cubic YMgAg2 (space group Fm-3m, No. 225) by r2SCAN => reflectance dip wavelength 420 nm, reflectance at the dip 36 %
ErAu2 (space group I4/mmm) by r2SCAN => reflectance dip wavelength 440 nm, reflectance at the dip 38 %
ScHfPdAu (space group F-43m) by r2SCAN => reflectance dip wavelength 420 nm, reflectance at the dip 22 %
FeVSe2 (space group P-4m2) by r²SCAN+rVV10 => reflectance dip wavelength 640 nm, reflectance at the dip 30 %
tetragonal Mg3HfIn4 (space group I4/mmm, No. 139) by r2SCAN => reflectance dip wavelength 660 nm, reflectance at the dip 65 %
cubic ZrNiZnIn (space group F-43m, No. 216) by r2SCAN => reflectance dip wavelength 600 nm, reflectance at the dip 42 %
tetragonal LaPtPO (space group P4/nmm, No. 129) by r2SCAN => reflectance dip wavelength 630 nm, reflectance at the dip 12 %
rhombohedral Y2PtTe (space group R-3m, No. 166) by r²SCAN+rVV10 => reflectance dip wavelength 560 nm, reflectance at the dip 20 %
Ba5Rh2Zn5 (space group C2/m) by r2SCAN => reflectance dip wavelength 480 nm, reflectance at the dip 50 %
rhombohedral Sc4Mg3Al (space group R-3m, No. 166) by r2SCAN => reflectance dip wavelength 560 nm, reflectance at the dip 55 %
cubic Li2AgAl (space group F-43m, No. 216) by r2SCAN => reflectance dip wavelength 400 nm, reflectance at the dip 8 %
tetragonal Sc5Au2Sb (space group I4/mcm, No. 140) by r2SCAN => reflectance dip wavelength 460 nm, reflectance at the dip 35 %
orthorhombic IrPd5Al6 (space group Immm, No. 71) by r2SCAN => reflectance dip wavelength 460 nm, reflectance at the dip 26 %
orthorhombic SrMgIn (space group Pnma, No. 62) by r2SCAN => reflectance dip wavelength 460 nm, reflectance at the dip 53 %
tetragonal MgTiCu4Zn2 (space group P4/mmm, No. 123) by r2SCAN => reflectance dip wavelength 530 nm, reflectance at the dip 46 %
ZrSiSb (space group P4/nmm) by r2SCAN => reflectance dip wavelength 670 nm, reflectance at the dip 44 %